Calculated properties

Formula	Space group	System	Theory	Result
AgHg2GaTe4	I-42m	+2.4% biaxial strain in the (001) plane, other dimensions held	LDA	energy relative to the unstrained cell 11.23 meV/atom; mean in-plane stress, positive in tension 2.259 GPa
ordered K0.5Na0.5TlI2	P2/m, #10	under uniaxial strain of +1.5% in the [100] direction	SevenNet-l3i5 (machine-learned potential)	energy relative to the unstrained cell 0.238 meV/atom; uniaxial stress, positive in tension 0.120 GPa
Sr2NiCuSb2	P-6m2, #187	+1.2% biaxial strain parallel to (0001)	MACE-MPA-0 (machine-learned potential)	energy relative to the unstrained cell 2.847 meV/atom; mean in-plane stress, positive in tension 1.441 GPa
GaAl4P2As3	I-4m2	-0.75% uniaxial strain along [110]	PET-OMat-S (machine-learned potential)	energy relative to the unstrained cell 0.263 meV/atom; uniaxial stress, positive in tension -0.535 GPa
Cs2P2SO5	Imm2, #44	+1% biaxial strain parallel to (001)	GGA-PBEsol	energy relative to the unstrained cell 0.448 meV/atom; mean in-plane stress, positive in tension 0.302 GPa
CsK4CuO2Se	P4/mmm, #123	under uniaxial strain of +0.75% in the [001] direction	PBEsol+D3	energy relative to the unstrained cell 0.266 meV/atom; uniaxial stress, positive in tension 0.421 GPa
K2HfCl2I4	C2/m, #12	under uniaxial strain of +1.2% in the [001] direction	SevenNet-0 (machine-learned potential)	energy relative to the unstrained cell 0.193 meV/atom; uniaxial stress, positive in tension 0.130 GPa
MoPd3	R-3m, #166	[1-100], [11-20] shear strain component = +4.5%	SevenNet-l3i5 (machine-learned potential)	energy relative to the unstrained cell 5.882 meV/atom; shear stress 2.733 GPa
ordered MgSe0.4Te0.6	I-4m2, #119	under uniaxial strain of +1.6% in the [001] direction	optB88-vdW	energy relative to the unstrained cell 0.500 meV/atom; uniaxial stress, positive in tension 0.343 GPa
LiHgBr3	C2/m, #12	-0.5% biaxial strain parallel to (001)	rVV10	energy relative to the unstrained cell 0.120 meV/atom; mean in-plane stress, positive in tension -0.133 GPa
Ba3Sr4O7	Immm	-3.6% uniaxial strain along [001], other dimensions held	SevenNet-0 (machine-learned potential)	energy relative to the unstrained cell 10.06 meV/atom; uniaxial stress, positive in tension -4.717 GPa
Mo3AlGa2Sb3	Fmm2, #42	-0.8% biaxial strain parallel to (100)	PET-OMAD-S (machine-learned potential)	energy relative to the unstrained cell 2.386 meV/atom; mean in-plane stress, positive in tension -2.986 GPa